Computed values

Within DD-PBE0 on HSE06 geometries, N on O's site next to Sn on Hf's site in monoclinic HfO2 [P21/c] (charge 0, spin 1/2, on the O site with 3 Hf at a mean 2.08 Å, about C1 symmetry, nucleus: Hf with 6 O at 2.03 to 2.23 Å and 1 N at 2.16 Å, 2.16 Å from the atom with the most spin) (remark: this charge is never the stable one; the isotropic part lacks core polarization) is found to have an isotropic ¹⁷⁷Hf hyperfine coupling a of -23.6 MHz and an axial ¹⁷⁷Hf hyperfine coupling b (A∥ = a + 2b) of -0.94 MHz.